{"formula": "BaAl2As2", "sg": "P21/c, monoclinic", "xc": "r²SCAN+SOC", "remark": "The undoped crystal's own electrons and holes change the coefficient by 10 μV/K or more up to 10¹⁸ per cm³ at 900 K, and the second set's often at heavier doping and lower temperature too. Those values hang on the gap, and on giving electrons and holes the same relaxation time. r2SCAN usually makes a gap too narrow. HSE06 gives these bands a gap of 1.51 eV", "intrinsic thermopower at 600 K with a scattering rate proportional to the density of states [uV/K]": -458, "intrinsic thermopower at 900 K with a scattering rate proportional to the density of states [uV/K]": -262}